Calculated properties

## Ba-Ca-Zn compound BaCaZn in #129, (110) facet, 10.9 Å film
r2SCAN+SOC results
calculated energy gap: 0.00 eV

## Sr4Mg3 in I4/mmm, (110) surface, 8.6 Å film
LDA results
calculated energy gap: 0.00 eV

## CaIrGa4 in Pmma, (001) surface, 6.9 Å film
HSE results
calculated energy gap: 0.00 eV

## Sr5SSe4 in #139, (100) facet, 8.7 Å film
HISS results
calculated energy gap: 3.03 eV

## YSc2PtGa3Ge2 in #38, (010) facet, 17.8 Å film
GGA-PBEsol results
calculated energy gap: 0.00 eV

## Hf2TiN3 in P21/m, (100) surface, 16.2 Å film
GGA-PBEsol results
calculated energy gap: 0.00 eV

## cesium ytterbium sulfide CsYbS2 in #166, (11-20) facet, 4.0 Å film
HSE results
remark: 4f levels left out
calculated energy gap: 3.90 eV

## tin hafnium zirconium sulfide Sn4Hf3ZrS12 in #6
CAM-B3LYP results
calculated energy gap: 4.57 eV

## Ti-Fe-Ir compound Ti3FeIr2 in #123, (101) facet, 14.0 Å film
GGA-PBEsol results
calculated energy gap: 0.00 eV

## Sr2Sb2Te in #139, (100) facet, 6.4 Å film
HSE results
calculated energy gap: 0.00 eV

## tin cadmium telluride Sn2CdTe3 in #69
OFR2 results
calculated energy gap: 0.00 eV

## beta-Y2NCl3 in C2/m
HSE results
calculated energy gap: 3.11 eV

## Ga2SeSTe in #9
DD-PBE0 results
calculated energy gap: 2.78 eV

## TiSiO4 in P-421m
optB86b-vdW+U results
calculated energy gap: 2.10 eV

## Ca2NCl in #194, (11-20) facet, 7.2 Å film
r²SCAN results
calculated energy gap: 1.66 eV

## mercury zinc sulfide HgZnS2 in #26, (010) facet, 13.8 Å film
HSEsol results
calculated energy gap: 1.90 eV

## Fe-Al compound Fe4Al3 in #139
GGA-PBEsol results
calculated energy gap: 0.00 eV

## Al2Ge2O7 in #15
SCAN results
calculated energy gap: 4.24 eV

## francium rubidium hydride FrRb4H5 in #71, (100) facet, 8.5 Å film
HISS results
calculated energy gap: 3.28 eV

## LiPoO2Br in P21/m
HSE results
calculated energy gap: 4.31 eV

## Ba2PrSbO6 in #148, (10-10) facet, 3.5 Å film
GGA-PBEsol results
calculated energy gap: 0.21 eV

## MgCdSTe in #160, (11-20) facet, 8.6 Å film
HISS+SOC results
calculated energy gap: 2.71 eV

## calcium silver germanide CaAgGe2 in #11, (010) facet, 4.2 Å film
HSE results
calculated energy gap: 0.00 eV

## titanium niobium antimonide TiNbSb in #129, (100) facet, 8.8 Å film
HSE results
calculated energy gap: 0.00 eV

## Rh-Ni-In compound Rh5NiIn6 in #10, (001) facet, 6.8 Å film
HSEsol results
calculated energy gap: 0.00 eV

## Pb6Sn2TeS3Se4 in Cm
GW (G0W0 from r2SCAN) results
calculated energy gap: 0.58 eV

## TaPt5, (110) film, about 14 Å thick ({311} on the underlying cubic axes)
HSE results
calculated energy gap: 0.00 eV

## Y-Zn-Al compound Y4ZnAl in #123, (101) facet, 10.1 Å film
mBEEF results
calculated energy gap: 0.00 eV

## hafnium nickel silicide Hf4NiSi in #124, (101) facet, 6.0 Å film
HSE results
calculated energy gap: 0.00 eV

## Zr3CAs in #63
HISS results
calculated energy gap: 0.00 eV

## Ru-Pt-Ni-Al compound Ru2PtNiAl4 in #25
HSE results
calculated energy gap: 0.00 eV

## barium strontium palladium phosphide BaSrPd2P2 in #164, (11-20) facet, 4.1 Å film
r²SCAN results
calculated energy gap: 0.00 eV